DFT results

Crystal & Space group & Functional & Result \\
\hline
cubic Au4Li15 & No. 220 & r2SCAN & interband contribution to ε_2 at 3 eV 1.0; interband contribution to ε_2 at 5 eV 3.2 \\
tetragonal Ag2CdGeO4 & No. 82 & r2SCAN & interband contribution to ε_2 at 0.5 eV 0.01; interband contribution to ε_2 at 0.75 eV 0.17; interband contribution to ε_2 at 1 eV 0.22; interband contribution to ε_2 at 1.25 eV 0.26; interband contribution to ε_2 at 1.5 eV 0.67; interband contribution to ε_2 at 2 eV 1.0 \\
cubic La6MgTe8 & No. 225 & r2SCAN+rVV10 & interband contribution to ε_2 at 0.5 eV 1.3; interband contribution to ε_2 at 0.75 eV 1.0; interband contribution to ε_2 at 1 eV 1.8; interband contribution to ε_2 at 1.25 eV 3.4; interband contribution to ε_2 at 1.5 eV 2.5; interband contribution to ε_2 at 2 eV 2.4 \\
monoclinic C2V5 & No. 15 & r2SCAN & interband contribution to ε_2 at 0.5 eV 84; interband contribution to ε_2 at 0.75 eV 63; interband contribution to ε_2 at 1 eV 53; interband contribution to ε_2 at 1.25 eV 43; interband contribution to ε_2 at 1.5 eV 34; interband contribution to ε_2 at 2 eV 27 \\
hexagonal CaGaY & No. 194 & r2SCAN & interband contribution to ε_2 at 3 eV 12; interband contribution to ε_2 at 5 eV 7.2 \\
tetragonal dysprosium diselenide & No. 129 & r2SCAN & interband contribution to ε_2 at 0.5 eV 2.2; interband contribution to ε_2 at 0.75 eV 0.73; interband contribution to ε_2 at 1 eV 0.50; interband contribution to ε_2 at 1.25 eV 0.69; interband contribution to ε_2 at 1.5 eV 0.89; interband contribution to ε_2 at 2 eV 1.6 \\
tetragonal GaS4Sc5 & No. 87 & r2SCAN & interband contribution to ε_2 at 3 eV 6.8; interband contribution to ε_2 at 5 eV 5.2 \\
Mg3Au2Al & Ibam & r2SCAN & interband contribution to ε_2 at 0.5 eV 148; interband contribution to ε_2 at 0.75 eV 101; interband contribution to ε_2 at 1 eV 62; interband contribution to ε_2 at 1.25 eV 37; interband contribution to ε_2 at 1.5 eV 22; interband contribution to ε_2 at 2 eV 11 \\